First-principles data

[r²SCAN+rVV10] tetragonal CuBe2AlTe4 (I-4): volume per atom = 24.6 Å^3/atom
[vdW-DF3-opt2] Ca2IClF2 (P4mm): volume per atom = 20.2 Å^3/atom